Computed values

## orthorhombic Bi4S3OTe2 (C222, No. 21)
DFT (r2SCAN) results
density: 7.651 g/cm³
mean distance to the nearest neighbour: 2.735 Å
lattice constant a: 6.293 Å
lattice constant b: 13.07 Å
lattice constant c: 6.351 Å
mean distance from O to its 4 nearest neighbours: 2.466 Å

## pyrochlore scandium pyrogermanate
DFT (r2SCAN) results
density: 5.169 g/cm³
mean distance to the nearest neighbour: 1.933 Å
lattice constant a: 9.627 Å
mean distance from Ge to its 6 nearest neighbours: 1.876 Å